Calculated properties

Li$_{5}$AuO$_{4}$ in C2/m, substitutional phosphorus on the oxygen site, site fraction 1/16
functional: DD-PBE0
computed widest band gap in the vicinity of the Fermi level: 2.649 eV
computed electronic gap between occupied and empty levels: 2.649 eV
net μ$_{spin}$ per cell: 1 μB
largest single-site spin moment (m$_{max}$): 0.417 μB

Mg$_{2}$Cd$_{3}$Se$_{2}$Te$_{3}$ in Imm2
functional: AM05
computed widest band gap in the vicinity of the Fermi level: 1.161 eV
computed electronic gap between occupied and empty levels: 1.161 eV

Ca3BPO3 in P63/mmc, As substituting for P, 1 in 6
functional: CAM-B3LYP
computed widest band gap in the vicinity of the Fermi level: 5.936 eV
computed electronic gap between occupied and empty levels: 5.936 eV

arsenic trioxide (As$_{2}$O$_{3}$), neutral oxygen vacancy (site 2 of 3) in a sheet, 20 atoms per supercell
functional: HSE06
computed widest band gap in the vicinity of the Fermi level: 3.688 eV
computed electronic gap between occupied and empty levels: 3.688 eV